r2SCAN meta-GGA gives interstitial O in amorphous InGaZnO4 (cooled at 270 K/ps) (at a site where it rests at charge 0 as a peroxide ion, with O bonded to Zn at 2.00 Å, In at 2.07 Å, Ga at 2.30 Å, and O bonded to Ga at 1.95 Å, In at 2.31 Å, In at 2.56 Å, Fermi level at the conduction band minimum, against ½O2) (remark: a learned potential made the glass; not checked against measurements, and a related check on crystals missed; one site in one model; includes a lasting rearrangement of the glass) a defect formation energy, q = -2 of -0.88 eV.